Pd5SnGe in P4/mmm | optB88-vdW | density of states within about 0.4 eV of the Fermi level: 0.218 states/eV per atom